When LaRuIrP$_{2}$(100) surface [P4/nmm, #129] (6.3 Å thick film) is calculated with vdW-DF-C09, the E$_{vac}$ − E$_{F}$ is 3.74 eV. We ran HISS on Zr$_{2}$Co$_{2}$Al(010) surface [Immm, #71] (7.8 Å thick film) and found that its E$_{vac}$ − E$_{F}$ is 3.80 eV. When NbWMo(100) surface [I4mm, #107] (11.1 Å thick film) is calculated with r²SCAN+SOC, the E$_{vac}$ − E$_{F}$ is 4.06 eV. When CaMnFeGe$_{2}$(100) surface [I$\bar{4}$m2, #119] (3.9 Å thick film) is calculated with r²SCAN+SOC, the E$_{vac}$ − E$_{F}$ is 3.92 eV. We ran PBEsol on AlY4Cl5(010) [C2/m, no. 12] (5.6-Å-thick slab) and found that its E$_{vac}$ − E$_{F}$ is 3.05 eV. When Pt$_{5}$NiCu$_{4}$(110) surface [P4/mmm, #123] (7.7 Å thick film) is calculated with PBEsol, the E$_{vac}$ − E$_{F}$ is 5.35 eV. We ran PBEsol on Mg$_{2}$YPd$_{4}$Al(11$\bar{2}$0) surface [R$\bar{3}$m, #166] (11.3 Å thick film) and found that its E$_{vac}$ − E$_{F}$ is 3.97 eV. We ran AM05 on CaCu$_{2}$Al$_{2}$(100) surface [P4/nmm, #129] (8.3 Å thick film) and found that its E$_{vac}$ − E$_{F}$ is 3.46 eV. We ran LDA on Mg$_{4}$AgIn$_{5}$(110) surface [P4/mmm, #123] (4.5 Å thick film) and found that its E$_{vac}$ − E$_{F}$ is 3.87 eV. When ScS(10$\bar{1}$0) surface [P6$_{3}$/mmc, #194] (6.1 Å thick film) is calculated with HSE06, the E$_{vac}$ − E$_{F}$ is 3.50 eV. When the (11-20) surface of Ag3Al4 [R-3m] (7.4 Å film) is calculated with r²SCAN, the E$_{vac}$ − E$_{F}$ is 4.29 eV. When the (110) surface of RuPdGa2 [Fm-3m] (10.7 Å film) is calculated with BEEF-vdW, the E$_{vac}$ − E$_{F}$ is 4.95 eV. When YSc$_{2}$S$_{3}$(11$\bar{2}$0) surface [P$\bar{3}$m1, #164] (3.7 Å thick film) is calculated with PBEsol, the E$_{vac}$ − E$_{F}$ is 2.97 eV. We ran HSE12s on the (11-20) surface of Nb2CSb [R-3m] (9.8 Å film) and found that its E$_{vac}$ − E$_{F}$ is 4.04 eV. When CaNiIn$_{2}$(001) surface [Cmcm, #63] (3.8 Å thick film) is calculated with AM05, the E$_{vac}$ − E$_{F}$ is 3.32 eV. When La$_{5}$SnTe$_{4}$(100) surface [I4/m, #87] (10.2 Å thick film) is calculated with PBEsol, the E$_{vac}$ − E$_{F}$ is 2.96 eV. When PtO$_{2}$(111) surface [Pa$\bar{3}$, #205] (8.5 Å thick film) is calculated with WC, the E$_{vac}$ − E$_{F}$ is 6.60 eV. We ran HSE06 on AgAs$_{2}$(110) surface [P2$_{1}$/c, #14] (11.9 Å thick film) and found that its E$_{vac}$ − E$_{F}$ is 5.15 eV. When Ta$_{3}$Mo$_{5}$(100) surface [I4/mmm, #139] (11.2 Å thick film) is calculated with r²SCAN, the E$_{vac}$ − E$_{F}$ is 4.59 eV. When GeSiCSn(100) surface [Pmm2, #25] (16.2 Å thick film) is calculated with r²SCAN (remark: doubtful), the E$_{vac}$ − E$_{F}$ is 4.82 eV. We ran PBEsol on the (110) surface of Ti3TaIn2 [P4/mmm] (7.0 Å film) and found that its E$_{vac}$ − E$_{F}$ is 4.38 eV. When LaAuSn(11$\bar{2}$0) surface [P6$_{3}$mc, #186] (7.1 Å thick film) is calculated with r²SCAN, the E$_{vac}$ − E$_{F}$ is 3.78 eV. We ran r²SCAN on a (010) film of TaMoSi (about 12 Å thick ({100} on the underlying tetragonal axes), with Ti for the outermost Ta) (remark: doubtful) and found that its E$_{vac}$ − E$_{F}$ is 3.90 eV. When Fr$_{2}$TaCl$_{6}$(111) surface [Fm$\bar{3}$m, #225] (12.0 Å thick film) is calculated with r²SCAN, the E$_{vac}$ − E$_{F}$ is 3.12 eV. We ran r²SCAN on a (110) film of AuAg4 (about 9 Å thick ({210} on the underlying cubic axes), with Pd for the outermost Ag) and found that its E$_{vac}$ − E$_{F}$ is 4.42 eV. When Zr$_{2}$Zn$_{3}$(100) surface [Fdd2, #43] (4.6 Å thick film) is calculated with r²SCAN, the E$_{vac}$ − E$_{F}$ is 4.22 eV. We ran N12 on PtAuSn$_{4}$(101) surface [P4/mmm, #123] (7.6 Å thick film) and found that its E$_{vac}$ − E$_{F}$ is 3.74 eV. When TiV$_{3}$(001) surface [P4/nmm, #129] (12.5 Å thick film) is calculated with PBEsol, the E$_{vac}$ − E$_{F}$ is 3.57 eV. When a (10-10) film of Ta2Fe3Co (about 12 Å thick (on the ordered crystal's own axes), with Mn for the outermost Fe) is calculated with PBEsol, the E$_{vac}$ − E$_{F}$ is 4.37 eV. When a (001)-oriented film of Ni$_{3}$P (approximately 10 Å thick, with Co on the outermost Ni sites) is calculated with HSE06 (remark: doubtful), the E$_{vac}$ − E$_{F}$ is 3.35 eV. We ran PBEsol on ordered W$_{0.5}$Mo$_{0.5}$Ge$_{2}$(010) surface [Cmmm, #65] (12.3 Å thick film) and found that its E$_{vac}$ − E$_{F}$ is 4.48 eV. When CaIn$_{2}$Ge$_{2}$(11$\bar{2}$0) surface [P$\bar{3}$m1, #164] (8.9 Å thick film) is calculated with optB88-vdW (remark: doubtful), the E$_{vac}$ − E$_{F}$ is 3.92 eV.